Q: What does r2SCAN give for Ir1 Ta1 Ti2 [#131]?
A: The density of states at the Fermi energy is 0.68 per eV per atom.

Q: What does r2SCAN give for δ-molybdenum mononitride [#186]?
A: The Mo-4d N(EF) per eV per Mo atom is 0.53 and the N-2p N(EF) per eV per N atom is 0.12.

Q: What does r2SCAN give for Co1 Hf2 Ir1 [#123]?
A: The unscreened Drude ħω_p is 4.23 eV, the minimum unscreened plasma energy over polarizations is 1.90 eV, the lowest-energy plasmon is 15.43 eV, the solar-weighted absorptance of an optically thick sample is 47 %, the VLT (10 nm film) is 29 % and the spectral width of the indefinite-permittivity range is 0.00 eV.

Q: What does r2SCAN give for Al1 Ge1 [#44]?
A: The stiffness matrix element C11 is 117 GPa, the stiffness matrix element C12 is 22.7 GPa, the stiffness matrix element C13 is 18.9 GPa, the stiffness matrix element C22 is 143 GPa, the stiffness matrix element C23 is 63.7 GPa and the stiffness matrix element C33 is 150 GPa.